A Si atom (bonded to 1 O at 1.64 Å, 1 Cl at 2.04 Å and 2 Si at 2.36 to 2.37 Å; bonded to the added Cl; 0.5 Å into the Si from the Si/SiO2 interface at the channel's lower face) at a Si dangling bond (backed by two Si and one O) with added Cl (charge 0; 0.4 Å into the amorphous SiO2 from the Si/SiO2 interface at the channel's lower face) in a stack of HfO2/SiO2 (La-doped) on Si(001) was studied in PBEsol ΔSCF on HSE06 geometries (remark: atoms' shifts narrowly missed their lab check; one small model of the interface; the frozen core made Si's shifts 12% too large in test molecules), where its Si 2p core-level shift relative to the mean binding energy inside defect-free Si equals 1.60 eV, its Si 2p ΔBE (initial-state part, ref. mean BE inside the Si without the defect) equals 1.05 eV and its final-state contribution to the Si 2p core-level shift relative to the mean line inside defect-free Si equals 0.55 eV.
Within PBEsol ΔSCF on HSE06 geometries, a Si atom (bonded to 3 O at 1.59 to 1.64 Å and 1 F at 1.62 Å; bonded to the added F; 0.5 Å into the amorphous SiO2 from the interface) at an O vacancy with added H and F (charge +2; 0.9 Å into the amorphous InGaZnO4 from the interface) in a stack of amorphous SiO2 on amorphous InGaZnO4 (model 2) (remark: atoms' shifts narrowly missed their lab check; one small model of the interface; the frozen core made Si's shifts 12% too large in test molecules) is found to have a Si 2p CLS vs. the same atom with the defect absent of 1.53 eV, a Si 2p ΔBE, initial-state part (with defect minus without, same atom) of 1.37 eV and a Si 2p ΔBE, final-state part (with defect minus without, same atom) of 0.16 eV.
Within PBEsol ΔSCF on HSE06 geometries, a Si atom (bonded to 2 O at 1.63 to 1.66 Å, 1 N at 1.72 Å and 1 Si at 2.30 Å; 1.4 Å from the defect's centre; 0.5 Å into the amorphous SiO2 from the interface) at an O vacancy (charge 0; 0.2 Å into the amorphous SiO2 from the interface) in a stack of SiO2 film on Si3N4 (remark: atoms' shifts narrowly missed their lab check; one small model of the interface; the frozen core made Si's shifts 12% too large in test molecules; includes this model's interface dipole) is found to have a Si 2p chemical shift from the average binding energy in the bulk-like region of the amorphous Si3N4 in the absence of the defect of 0.27 eV, a Si 2p ΔBE (initial-state part, ref. mean BE inside a-Si3N4 without the defect) of 0.07 eV and a core-hole relaxation contribution to the Si 2p chemical shift vs. the defect-free a-Si3N4 interior average of 0.20 eV.
A Si atom (bonded to 3 O at 1.63 to 1.64 Å and 1 Si at 2.56 Å; 1.4 Å from the defect's centre; 4.1 Å into the amorphous SiO2 from the interface at the C face (000-1) of 4H-SiC) at an O vacancy (charge 0; 5.4 Å into the amorphous SiO2 from the interface at the C face (000-1) of 4H-SiC) in a stack of nitrided SiO2 layer on the basal faces of 4H-SiC was studied in PBEsol ΔSCF on HSE06 geometries (remark: atoms' shifts narrowly missed their lab check; one small model of the interface; the frozen core made Si's shifts 12% too large in test molecules), where its Si 2p CLS vs. the same atom with the defect absent equals -0.53 eV, its Si 2p ΔBE, initial-state part (with defect minus without, same atom) equals 0.08 eV and its Si 2p ΔBE, final-state part (with defect minus without, same atom) equals -0.61 eV.
Within HSE06 ΔSCF, a Si atom (bonded to 2 O at 1.63 Å and 2 Si at 2.32 to 2.36 Å; bonded to the added O; 1.1 Å into the Si from the interface) at a regular Si-Si bond with added O (charge 0; 0.9 Å into the Si from the interface) in a stack of Si(001)–Si4O5N2 interface (remark: atoms' shifts narrowly missed their lab check; one small model of the interface; the frozen core made Si's shifts 12% too large in test molecules) is found to have a Si 2p core-level shift relative to the mean binding energy inside defect-free Si of 1.61 eV.
A Si atom (bonded to 1 H at 1.48 Å, 2 Si at 2.34 to 2.36 Å and 1 Ge at 2.39 Å; bonded to the added H; 1.5 Å into the Si0.75Ge0.25 from the Si0.75Ge0.25/SiO2 interface at the channel's upper face) at a Si vacancy with added 3 H (charge 0; spin moment 1 μB; 2.9 Å into the Si0.75Ge0.25 from the Si0.75Ge0.25/SiO2 interface at the channel's upper face) in a stack of Si0.75Ge0.25(001) channel strained to Si with HfO2/SiO2 as gate dielectric was studied in PBEsol ΔSCF on HSE06 geometries (remark: atoms' shifts narrowly missed their lab check; one small model of the interface; the alloy is an ordered stand-in; the mean of any spin-split line; the frozen core made Si's shifts 12% too large in test molecules), where its Si 2p binding energy shift referenced to the average in the interior of defect-free Si0.75Ge0.25 equals -0.18 eV.
A Si atom (bonded to 4 O at 1.59 to 1.85 Å; 2.7 Å from the defect's centre; 5.6 Å into the amorphous SiO2 from the interface) at an O vacancy (charge +2; 5.5 Å into the amorphous SiO2 from the interface) in a stack of SiO2/GaN(1-100) was studied in HSE06 ΔSCF (remark: atoms' shifts narrowly missed their lab check; one small model of the interface; the frozen core made Si's shifts 12% too large in test molecules), where its Si 2p chemical shift from the average binding energy in the bulk-like region of the amorphous SiO2 in the absence of the defect equals 2.66 eV.
Within HSE06 ΔSCF, a Si atom (bonded to 1 H at 1.62 Å, 1 O at 1.62 Å and 2 Si at 2.32 to 2.33 Å; bonded to the added H; 1.1 Å into the Si from the interface) at interstitial H (charge +1; 0.6 Å into the Si from the interface) in a stack of Si(110)–SiO2 interface (remark: atoms' shifts narrowly missed their lab check; one small model of the interface; the frozen core made Si's shifts 12% too large in test molecules) is found to have a Si 2p CLS vs. the same atom with the defect absent of 1.23 eV.
Within HSE06 ΔSCF, a Si atom (bonded to 3 O at 1.60 to 1.68 Å and 1 Si at 2.34 Å; 3.3 Å from the defect's centre; 1.2 Å into the amorphous SiO2 from the interface) at an O vacancy with added Cl (charge -1; 0.1 Å into the amorphous SiO2 from the interface) in a stack of orthorhombic Hf0.5Zr0.5O2(100) slab supported on non-crystalline SiO2 (remark: atoms' shifts narrowly missed their lab check; one small model of the interface; the alloy is an ordered stand-in; includes a wider rearrangement of the stack; atoms move off their sites; the frozen core made Si's shifts 12% too large in test molecules) is found to have a Si 2p chemical shift from the average binding energy in the bulk-like region of the amorphous SiO2 in the absence of the defect of -1.12 eV.
Cd on Si's site in 4H-SiC [P63mc] (4H polytype, charge -2, on the Si site with 4 C at 1.88 to 1.89 Å, atom: Si with 4 C at 1.81 to 1.91 Å, 3.1 Å from the defect) was studied in PBEsol ΔSCF on r2SCAN geometries (remark: such values missed their lab check; the frozen core may make Si's shifts 10 to 20% too large), where its Si 2p binding energy shift with respect to the corresponding site in the pristine bulk equals -0.97 eV and its Si 2p binding energy minus its site-averaged value in the defect-free lattice equals -0.95 eV.